| formula | space group | system | theory | remark | result | experiment |
|---|---|---|---|---|---|---|
| Cs2PdSe2 | Immm | - | DFT (r2SCAN) | - | computed minimum direct band gap 1.496 eV | - |
| ScAuTe2 | R-3m | - | DFT-PBEsol | - | min. optical phonon freq. at Γ (imag. as negative) 47.00 cm^-1 | - |
| orthorhombic InAl$_3$P$_2$As$_2$ | Cmm2, orthorhombic | - | DFT (r2SCAN) | - | formation energy per atom -0.60 eV/atom | - |
| rhombohedral Co$_2$FeNiS$_6$ | R3, rhombohedral | - | DFT (r2SCAN) | - | DOS within ~0.2 eV of E$_F$ 0.326 states/eV per atom | - |
| orthorhombic TaNiB | Cmcm, orthorhombic | at 2 GPa | DFT (r2SCAN) | - | longest B bond length in the first coordination shell 1.787 Å; relative volume change -0.720 % | - |
| tetragonal Ti$_4$FePd$_3$ | P4/mmm, tetragonal | - | SevenNet-0 (machine-learned potential) | - | C$_{44}$ 34.81 GPa; VRH Poisson's ratio 0.425; longitudinal sound velocity v$_l$ (polycrystalline) 4.950 km s⁻¹; aggregate shear-wave velocity V$_S$ 1.784 km s⁻¹; Debye temperature Θ$_D$ from the average sound velocity 244.3 K | - |
| HfZr3S6Se2 | R-3m | - | DFT-PBEsol | - | min. optical phonon freq. at Γ (imag. as negative) 56.40 cm^-1 | - |
| rhombohedral V$_4$IrNi$_3$ | R$\bar{3}$m, rhombohedral | - | MACE-MPA-0 (machine-learned potential) | - | min. optical phonon freq. at Γ (imag. as negative) -68.60 cm^-1 | - |
| trigonal Mn$_2$N (dimanganese nitride) | P$\bar{3}$1m, trigonal | spins parallel | DFT (r2SCAN) | - | net spin moment 1.67 μB/atom | - |
| cubic Rh$_7$Si | Fm$\bar{3}$m, cubic | - | DFT-PBEsol | - | DOS within ~0.2 eV of E$_F$ 0.938 states/eV per atom; modulus of rigidity (Hill average) 153.6 GPa; modulus of elasticity (Hill average) 391.1 GPa; C$_{11}$ 428.8 GPa; C$_{12}$ 215.8 GPa; C$_{44}$ 196.4 GPa | - |
| cubic Cu$_6$PbWS$_8$ | F$\bar{4}$3m, cubic | - | DFT-PBEsol | - | atomic volume 19.8 A^3/atom | - |
| SiS2-type beryllium chloride | - | - | DFT (r2SCAN) | - | CBM effective mass 0.62 m_e | - |
| tetragonal CrHfF$_6$ | I4/mmm, tetragonal | spins ferromagnetic | LDA+U | - | atomic volume 16.5 A^3/atom | - |
| monoclinic V$_2$Ti$_3$Si$_4$ | P2$_1$/c, monoclinic | - | DFT-PBEsol | - | atomic volume 14.1 A^3/atom | - |
| CBrN | R3m | - | HSE06+D3 | - | computed minimum direct band gap 6.975 eV; hole conductivity effective mass (directional harmonic mean) 1.852 m_e | - |
| Ca2FeO3Cl | P4/nmm | +2% biaxial strain in the (001) plane, other dimensions held | DFT-PBEsol | - | net spin moment 0.60 μB/atom | - |
| ZrSnPtS6 | P3m1 | - | r2SCAN+rVV10 | - | computed electronic band gap 0.85 eV | - |
| cubic RaCaScBiO$_6$ | F$\bar{4}$3m, cubic | - | PET-MAD-S 1.6 (machine-learned potential) | - | min. optical phonon freq. at Γ (imag. as negative) -190.5 cm^-1 | - |
| monoclinic RbAlP | C2/m, monoclinic | +1.6% uniaxial strain along [010], other dimensions held | DD-r2SCANH | - | computed electronic band gap 1.35 eV | - |
| cubic InCr$_4$NiSe$_8$ | F$\bar{4}$3m, cubic | - | hybrid DFT (HSE06) | doubtful | maximum spin magnetic moment on a single atom 3.171 Bohr magnetons | - |
| monoclinic Cu$_2$SiS$_3$ | - | +1.5% biaxial strain in the (001) plane | hybrid DFT (HSE06) | - | lattice parameter a 6.446 Å; lattice constant b 11.40 Å; cell length c 6.257 Å; crystal density 3.822 g/cc; average nearest-neighbour interatomic distance 2.190 Å; d$_{min}$(Cu–first shell) 2.301 Å | Cu2SiS3 (low-temperature form, Cc): a = 5.29, c = 10.156 Å (298 K, on the paper's own axes); unstrained Cu2SiS3 (low-temperature, Cc): density = 3.63 g/cm³ |
| orthorhombic Ni$_2$SbAsO$_8$ | Imm2, orthorhombic | - | DFT-PBEsol | - | formation energy per atom -1.09 eV/atom | - |
| triclinic C$_{22}$H$_{18}$O$_2$ | P$\bar{1}$, triclinic | at 4 GPa | DD-PBE0 | - | computed minimum direct band gap 3.959 eV | - |
| orthorhombic Hf$_2$NbFe$_4$Ge$_4$ | Immm, orthorhombic | - | DFT (r2SCAN) | - | DOS within ~0.4 eV of E$_F$ 0.554 states/eV per atom; near-E$_F$ spin polarization -34.40 %; maximum spin magnetic moment on a single atom 2.230 Bohr magnetons | - |